intermetallic CaPdIn2 (space group Cmcm, #63) | r2SCAN | electrons per atom (filled shells, Pd 4d) 9.4 | band centre from the Fermi level (filled shells, Pd 4d) -3.25 eV | electrons per atom (filled shells, In 5s) 1.2 | band centre from the Fermi level (filled shells, In 5s) -5.74 eV | electrons per atom (filled shells, In 5p) 2.4 | band centre from the Fermi level (filled shells, In 5p) -2.64 eV
Ca2CdAsP (space group Cmc21, #36) | r2SCAN+rVV10 | electrons per atom (filled shells, P 3p) 4.8 | band centre from the valence band top (filled shells, P 3p) -1.86 eV
Ba4RhPd (space group P21/c) | r2SCAN | electrons per atom (filled shells, Ba 5p) 6.0 | band centre from the Fermi level (filled shells, Ba 5p) -13.92 eV | electrons per atom (filled shells, Rh 4d) 9.1 | band centre from the Fermi level (filled shells, Rh 4d) -1.54 eV | electrons per atom (filled shells, Pd 4d) 9.7 | band centre from the Fermi level (filled shells, Pd 4d) -2.66 eV
manganese nickel antimonide Mn3Ni12Sb (space group P4/mmm, #123) | r2SCAN | electrons per atom (filled shells, Sb 5p) 3.6 | band centre from the Fermi level (filled shells, Sb 5p) -5.44 eV
intermetallic HfNbAl4 (space group F-43m, #216) | r2SCAN | electrons per atom (filled shells, Hf 5d) 3.2 | band centre from the Fermi level (filled shells, Hf 5d) -2.44 eV | electrons per atom (filled shells, Nb 4d) 4.5 | band centre from the Fermi level (filled shells, Nb 4d) -2.13 eV | electrons per atom (filled shells, Al 3p) 2.3 | band centre from the Fermi level (filled shells, Al 3p) -4.44 eV
Mg3RhAu (space group Cmcm) | r2SCAN | electrons per atom (filled shells, Rh 4d) 9.0 | band centre from the Fermi level (filled shells, Rh 4d) -2.00 eV | electrons per atom (filled shells, Au 5d) 9.8 | band centre from the Fermi level (filled shells, Au 5d) -5.35 eV
LiLuSn (space group P63mc) | r2SCAN | electrons per atom (filled shells, Sn 5p) 3.5 | band centre from the Fermi level (filled shells, Sn 5p) -2.03 eV
molybdenum zinc silicide Mo6ZnSi (space group Pm-3, #200) | r2SCAN | electrons per atom (filled shells, Mo 4d) 5.3 | band centre from the Fermi level (filled shells, Mo 4d) -2.77 eV | electrons per atom (filled shells, Zn 3d) 9.9 | band centre from the Fermi level (filled shells, Zn 3d) -7.31 eV | electrons per atom (filled shells, Si 3p) 2.8 | band centre from the Fermi level (filled shells, Si 3p) -4.21 eV
cesium gold iodide CsAuI4 (space group C2/c, #15) | r2SCAN+rVV10 | electrons per atom (filled shells, Cs 5p) 6.0 | band centre from the valence band top (filled shells, Cs 5p) -7.24 eV | electrons per atom (filled shells, Au 5d) 9.5 | band centre from the valence band top (filled shells, Au 5d) -4.08 eV | electrons per atom (filled shells, I 5p) 5.3 | band centre from the valence band top (filled shells, I 5p) -1.41 eV
intermetallic SrPd2Au3 (space group P6/mmm, #191) | r2SCAN | electrons per atom (filled shells, Pd 4d) 9.6 | band centre from the Fermi level (filled shells, Pd 4d) -2.15 eV | electrons per atom (filled shells, Au 5d) 9.7 | band centre from the Fermi level (filled shells, Au 5d) -4.36 eV
Rb3H2(BH4) (space group Cmc21, #36) | r2SCAN | electrons per atom (filled shells, Rb 4p) 6.0 | band centre from the valence band top (filled shells, Rb 4p) -10.67 eV | electrons per atom (filled shells, B 2p) 2.9 | band centre from the valence band top (filled shells, B 2p) -3.23 eV | electrons per atom (filled shells, H 1s) 1.2 | band centre from the valence band top (filled shells, H 1s) -2.41 eV
Ti5Ga2P2 (space group Cmce) | r2SCAN | electrons per atom (filled shells, P 3p) 3.7 | band centre from the Fermi level (filled shells, P 3p) -4.58 eV
C12H12O2S (space group P1, #1) | r2SCAN+rVV10 | electrons per atom (filled shells, C 2p) 2.8 | band centre from the valence band top (filled shells, C 2p) -5.22 eV | electrons per atom (filled shells, H 1s) 0.7 | band centre from the valence band top (filled shells, H 1s) -5.83 eV | electrons per atom (filled shells, O 2p) 4.4 | band centre from the valence band top (filled shells, O 2p) -4.25 eV
C13H9N3O (space group Cc, #9) | r2SCAN+rVV10 | electrons per atom (filled shells, N 2p) 3.3 | band centre from the valence band top (filled shells, N 2p) -4.13 eV
CaC2O4 (space group Pmna, #53) | r2SCAN | electrons per atom (filled shells, C 2p) 1.8 | band centre from the valence band top (filled shells, C 2p) -6.27 eV | electrons per atom (filled shells, O 2p) 4.8 | band centre from the valence band top (filled shells, O 2p) -3.26 eV
V(SO4)F3 (space group Pbcn, #60) | r2SCAN+rVV10 | electrons per atom (filled shells, F 2p) 5.4 | band centre from the valence band top (filled shells, F 2p) -4.06 eV